| compound | space group | case | theory | remark | dipole moment per step-edge period μ_step (positive for a work function decrease) [D] |
|---|---|---|---|---|---|
| cobalt | P63/mmc | step along [-12-10] (that of faces tilted towards (0001)) on the (10-11) surface, (30-34) vicinal slab, no reconstruction, step height 1 layer, terrace width 14.5 Å, short first interlayer spacing on the terrace, lowest-energy step-edge termination (PBEsol), minimum coordination number 7 at Co | LDA on rescaled PBEsol geometries | such dipoles came out smaller than the few measured ones | 0.132 |
| titanium nitride | Fm-3m | B step (close-packed, with a triangular microfacet) on the Ti-ended (111) surface, monolayer-high unreconstructed step from the (332) vicinal surface, terrace width 13.8 Å, most stable edge termination in PBEsol for μ midway between the elemental limits, lowest-coordinated edge atom Ti (CN 3), N excess of 0.67 atoms per step period over bulk plus terraces | LDA on rescaled PBEsol geometries | such dipoles came out smaller than the few measured ones | 0.384 |
| W | Im-3m | step along [01-1] (that of faces tilted towards (111)) on the (211) surface, unreconstructed, one layer high, from the vicinal (533) surface with terraces 14.6 Å wide | PBEsol | rough, as it depends on the slab's thickness; such dipoles came out smaller than the few measured ones | 0.164 |